According to WC, nitrogen incorporated on the oxygen sublattice (next to 3 In and 1 Zn) in ordered Cd$_{0.5}$Zn$_{0.5}$In$_{2}$O$_{4}$ (F$\bar{4}$3m) (6.25% N) has a net spin magnetization integrated over the cell of 1 μB and a max. atomic spin moment m$_{s}$ of 0.565 μB.